Computed values

Heusler AlCo₂Ti in No. 225, +1% uniaxial deformation along [110] by EAM (force field) -> volume 13.8 Å³ per atom
YInSbAsO8 in I-4m2 by r2SCAN -> calculated smallest direct gap 2.458 eV
Ce2AuZnSi2 in P-6m2 by SevenNet-0 (machine-learned potential) -> shear modulus (Hill average) 26.08 GPa, Young's modulus (Hill average) 70.65 GPa, elastic constant C11 130.8 GPa, elastic constant C12 78.64 GPa, elastic constant C13 62.30 GPa, elastic constant C33 87.28 GPa
Pd3In in Pm-3m, -1% uniaxial strain along [001] by TPSS -> volume 16.0 Å³ per atom
Li2ZnSiSe2S2 in C2 by MACE-MPA-0 (machine-learned potential) -> lowest optical phonon at the zone centre (negative if imaginary) 76.02 cm⁻¹
In₃ScSe₆ in No. 160 by rVV10 -> volume 26.2 Å³ per atom
1T-HfS2 in P-3m1 by rev-vdW-DF2 -> lowest optical phonon at the zone centre (negative if imaginary) 148.1 cm⁻¹, mean lattice thermal conductivity at 300 K 12.20 W/(m K), lattice thermal conductivity across the c axis at 300 K 16.95 W/(m K), lattice thermal conductivity along the c axis at 300 K 2.713 W/(m K), mean lattice thermal conductivity at 300 K with a single isotope of each element 12.29 W/(m K)
Sn₅CoLa in No. 123 by LDA -> lowest optical phonon at the zone centre (negative if imaginary) 12.49 cm⁻¹
MgZnSe2 in R3m by PBEsol -> hole mass (harmonic mean over directions) 0.309 m_e, shear modulus (Hill average) 19.78 GPa, Young's modulus (Hill average) 53.04 GPa, elastic constant C11 87.49 GPa, elastic constant C12 40.91 GPa
Al₅PAs₂Sb₂ in No. 44 by PET-OMat-S (machine-learned potential) -> volume 25.4 Å³ per atom
Zn3HgS3Se in Pm by PBEsol (remark: doubtful) -> mean electronic relative permittivity 7.451, long-wavelength refractive index (mean over directions) 2.730
Y₃In₂Sc₂N₇ in No. 160 by PBEsol -> volume 12.9 Å³ per atom
In₄SbP₃ in No. 215 by r2SCAN -> volume 27.9 Å³ per atom
ZnLaSi in No. 109 by MACE-MPA-0 (machine-learned potential) -> shear modulus (Hill average) 49.78 GPa, Young's modulus (Hill average) 119.8 GPa, elastic constant C11 120.5 GPa, elastic constant C12 42.32 GPa, elastic constant C13 33.07 GPa, elastic constant C33 150.4 GPa
TiHf in P4/mmm by PBEsol -> volume 18.9 Å³ per atom
LuWN3 in R3c by PBEsol -> static dielectric constant 64.2
Sn₃Co₂Mn in No. 65, (100) in-plane biaxial strain of +2%, no out-of-plane cell relaxation by PBEsol (remark: without LO-TO splitting) -> highest zone-center phonon 254 cm⁻¹
GaRhCo₅Mo in No. 47 by SevenNet-l3i5 (machine-learned potential) -> transverse speed of sound in a polycrystal 2.809 km/s, elastic Debye temperature 407.5 K
CdMg₃S₄ in No. 115 by PBE0-1/3 -> calculated smallest direct gap 4.953 eV
Al₂Ga₂In₃Sb₇ in No. 160 by r2SCAN (remark: doubtful: the gap is so narrow that the bands may be crossed or inverted) -> calculated smallest direct gap 0.092 eV
Ga₂Se₂Te in No. 109, (100) plane strained biaxially by +4.5% by MS1 -> energy relative to the unstrained cell 19.01 meV/atom, mean in-plane stress, positive in tension 1.992 GPa
Ti₂S in No. 164 by HSE06 -> calculated band gap 0.00 eV; vs measured: Ti2S (Pnnm): band gap = 0 eV (metallic, no gap)
CuSn in P21/m by r2SCAN+rVV10 -> density of states within about 0.2 eV of the Fermi level 0.316 states/eV per atom, mean Fermi velocity 11.06 10⁵ m/s
Zn₃CdMgTe₅ in No. 160 by r2SCAN -> density 5.222 g/cm³, mean distance to the nearest neighbour 2.692 Å, lattice constant a 4.423 Å, lattice constant c 54.65 Å, mean distance from the Te site to its 4 nearest neighbours 2.719 Å
In₂ZnGeO₆ in No. 146 by MACE-MPA-0 (machine-learned potential) -> lowest optical phonon at the zone centre (negative if imaginary) 79.83 cm⁻¹
Ge₄SSeTe₂ in No. 160, (0001) plane strained biaxially by -1% by PBEsol -> volume 23.1 Å³ per atom
InCu₂Mg₃ in No. 123, (001) in-plane biaxial strain of +1.5%, no out-of-plane cell relaxation by LDA -> density of states within about 0.2 eV of the Fermi level 0.302 states/eV per atom
Al₂GaInN₃As in No. 8 by LDA -> formation energy -0.83 eV per atom
GaNa₄I₃Cl₂ in No. 8 by r2SCAN+rVV10 -> volume 29.0 Å³ per atom
AlGaPbO₄ in No. 125 by r2SCAN -> formation energy -2.04 eV per atom
PbRu in No. 221 by r2SCAN -> volume 18.1 Å³ per atom
Ga5AlAs4Sb2 in Pmm2 by HSE06 -> electron effective mass 0.07 electron masses